Within PET-OMat-S (machine-learned potential), V4Mo3Ir2 [P-3m1] (pressurized to 8 GPa) is found to have a volume per atom of 13.9 Å³ per atom.

Sc2SbS [R-3m] was studied in DFT-LDA, where its formation enthalpy equals -1.54 eV per atom.

Within r²SCAN+rVV10, NbMo2Se2Te4 [P3m1] is found to have a density of 6.969 g/cm³, a mean NN distance of 2.683 Å, a length of lattice vector a of 3.516 Å, a c-axis length of 21.21 Å and an average of the 6 shortest interatomic distances from the Nb site of 2.614 Å.

Within r2SCAN meta-GGA, In2SnTe [Pmn21] is found to have a near-Fermi-level density of states (DOS, window half-width ≈ 0.2 eV) of 0.063 states/eV per atom.

Within r²SCAN+rVV10, C4H16Cl6N2Pt [Immm] (pressurized to 4 GPa) is found to have a calculated band gap of 2.23 eV.

Cd3Mg3S2Te4 [P3m1] was studied in PET-OMat-S (machine-learned potential), where its volume per atom equals 31.6 Å³ per atom.

Ba2LuInAu2Te6 [C2/m] was studied in PET-OMat-S (machine-learned potential), where its compression modulus equals 28 GPa.

Within r2SCAN meta-GGA, W3TaS6Se2 [P3m1] is found to have a near-Fermi-level density of states (DOS, window half-width ≈ 0.4 eV) of 0.179 states/eV per atom.

MgCdSe2 [P-4m2] was studied in MS0, where its me* equals 0.18 m0.

BeCdHgS3 [Cm] was studied in HSE06 hybrid DFT, where its Debye temperature (elastic) equals 270.3 K.

Within DFT-LDA, AgSn2Sb [R-3m] (-1% (0001) biaxial strain) is found to have a volume per atom of 24.9 Å³ per atom.

Within HSE06 hybrid DFT, MgHgTe2 [Pmn21] (-1.5% uniaxial strain along [010]) is found to have a volume per atom of 34.3 Å³ per atom.

Within HSE06+D3, C20H28Se4 [P-1] is found to have a volume per atom of 10.0 Å³ per atom.

Within PET-OMat-S (machine-learned potential), La2FeCuGe2 [P-6m2] is found to have a formation enthalpy of -0.53 eV per atom.

MnPdNi4 [F-43m] (++−− spin pattern) was studied in HISS, where its magnetic moment equals 0.00 μB/atom.

WMn2GaB4 [Pmmm] was studied in PET-OMat-S (machine-learned potential) (remark: without LO-TO splitting), where its highest phonon wavenumber at q = 0 (without LO–TO splitting) equals 871 cm⁻¹.

Within LAK, W2Si3Ge [Amm2] (uniaxially strained by -1.2% along [100]) is found to have a near-Fermi-level density of states (DOS, window half-width ≈ 0.2 eV) of 0.073 states/eV per atom.

Within PBEsol+DMFT, LuMnRh2 [Pmmm] is found to have a largest persistent d-electron local moment in the paramagnet of 4.000 μ_B and a largest equal-time local magnetic moment of any d shell of 4.097 μ_B.

Within DFT (PBEsol), Ir4Ni5Pt [Amm2] is found to have a magnetic moment of 0.04 μB/atom.

PbCd4S3Se2 [Imm2] was studied in r2SCAN meta-GGA, where its me* equals 0.22 m0.

Within SevenNet-0+D3(BJ) (machine-learned potential), Ca3Ga2O6 [R-3c] is found to have a formation enthalpy of -2.43 eV per atom.

TiPtGe [P-43m] was studied in r²SCAN+rVV10, where its near-Fermi-level density of states (DOS, window half-width ≈ 0.4 eV) equals 0.503 states/eV per atom.

T′-phase La2CuO4 (under +1.8% shear between [001] and [110]) was studied in WC, where its near-Fermi-level density of states (DOS, window half-width ≈ 0.2 eV) equals 0.147 states/eV per atom.

Ca2Au2Cd3 [C2/m] was studied in r2SCAN meta-GGA, where its near-Fermi-level density of states (DOS, window half-width ≈ 0.2 eV) equals 0.405 states/eV per atom.

Zr5Tl [Cmmm] (+1.6% (010) biaxial strain) was studied in r2SCAN meta-GGA, where its longest Zr bond length in the first coordination shell equals 3.216 Å and its strain along the (010) plane normal equals -2.174 %.

Within PET-MAD-S 1.6 (machine-learned potential), ScAg2O4 [I41/a] (-0.75% uniaxial strain along [001]) is found to have a strain energy per atom of 0.388 meV atom⁻¹ and a uniaxial tensile stress (negative in compression) of -1.523 GPa.

CsNaBi2Ti4O12 [Amm2] (-1.5% biaxial strain in the (001) plane) was studied in GLLB-SC, where its calculated minimum vertical band gap equals 4.792 eV.

Within PET-MAD-S 1.6 (machine-learned potential), Ti4Nb5 [P-3m1] is found to have a volume per atom of 17.6 Å³ per atom.

Within vdW-DF, ZrSn2S6 [P-31m] is found to have a me* of 0.50 m0.

Within HSE06 hybrid DFT, Fe13Ge3 [Pm-3m] (uniaxially strained by +3% along [111]) (remark: doubtful) is found to have a volume per atom of 12.8 Å³ per atom.

Within MACE-MPA-0 (machine-learned potential), Ru3Ag2Co2 [C2/m] is found to have a compression modulus of 160 GPa.

Within GAM, Co2NiGa [P4/mmm] is found to have a formation enthalpy of -0.23 eV per atom.